tetragonal Pd2LaSr2 in #127 by r²SCAN -> mean Bader basin volume (Sr) 21.4 Å³, mean Bader basin volume (La) 34.4 Å³, mean Bader basin volume (Pd) 34.2 Å³
orthorhombic InZn3Ca2 in #69 by r²SCAN -> mean Bader basin volume (Ca) 14.7 Å³, mean Bader basin volume (Zn) 24.7 Å³, mean Bader basin volume (In) 32.5 Å³
cubic AlMnTa6 in #200 by r²SCAN -> mean Bader basin volume (Ta) 18.0 Å³, mean Bader basin volume (Mn) 15.3 Å³, mean Bader basin volume (Al) 13.7 Å³
orthorhombic AgYSrS3 in #63 by r²SCAN -> mean Bader basin volume (Ag) 18.9 Å³, mean Bader basin volume (Sr) 19.2 Å³, mean Bader basin volume (Y) 14.4 Å³, mean Bader basin volume (S) 28.7 Å³
orthorhombic AlZn3Ba3 in #63 by r²SCAN -> mean Bader basin volume (Ba) 32.5 Å³, mean Bader basin volume (Zn) 30.6 Å³, mean Bader basin volume (Al) 29.1 Å³
orthorhombic IrNiFe in #44 by r²SCAN -> mean Bader basin volume (Fe) 9.8 Å³, mean Bader basin volume (Ni) 10.6 Å³, mean Bader basin volume (Ir) 16.7 Å³
monoclinic Pt4Sc3Y2 in #14 by r²SCAN -> mean Bader basin volume (Y) 15.5 Å³, mean Bader basin volume (Sc) 10.9 Å³, mean Bader basin volume (Pt) 30.5 Å³
C16H21AlClN in P-1 by r²SCAN+rVV10 -> mean Bader basin volume (N) 11.1 Å³, mean Bader basin volume (H) 6.5 Å³, mean Bader basin volume (Al) 4.9 Å³, mean Bader basin volume (C) 11.3 Å³, mean Bader basin volume (Cl) 34.1 Å³
trigonal Ti2PaO6 in #162 by r²SCAN -> mean Bader basin volume (Pa) 15.8 Å³, mean Bader basin volume (Ti) 7.2 Å³, mean Bader basin volume (O) 13.0 Å³
tetragonal Mn2ThSi2 in #139 by r²SCAN -> mean Bader basin volume (Th) 22.1 Å³, mean Bader basin volume (Mn) 13.5 Å³, mean Bader basin volume (Si) 19.6 Å³
cubic TaKI6 in #216 by r²SCAN+rVV10 -> mean Bader basin volume (K) 25.6 Å³, mean Bader basin volume (Ta) 14.2 Å³, mean Bader basin volume (I) 49.0 Å³
NbRhP in Pnma by r²SCAN -> mean Bader basin volume (Nb) 13.2 Å³, mean Bader basin volume (Rh) 15.0 Å³, mean Bader basin volume (P) 14.3 Å³
Ca2Cu2Ga in Immm by r²SCAN -> mean Bader basin volume (Ca) 14.9 Å³, mean Bader basin volume (Cu) 22.4 Å³, mean Bader basin volume (Ga) 27.8 Å³
monoclinic AuKBr4 in #14 by r²SCAN+rVV10 -> mean Bader basin volume (K) 21.5 Å³, mean Bader basin volume (Au) 22.5 Å³, mean Bader basin volume (Br) 35.6 Å³
Cs3LaCe2Te6 in C2/m by r²SCAN+rVV10 -> mean Bader basin volume (Cs) 41.1 Å³, mean Bader basin volume (La) 24.0 Å³, mean Bader basin volume (Ce) 23.3 Å³, mean Bader basin volume (Te) 52.2 Å³
monoclinic SnCaSr2S4 in #10 by r²SCAN+rVV10 -> mean Bader basin volume (Sr) 18.5 Å³, mean Bader basin volume (Ca) 13.8 Å³, mean Bader basin volume (Sn) 22.8 Å³, mean Bader basin volume (S) 32.7 Å³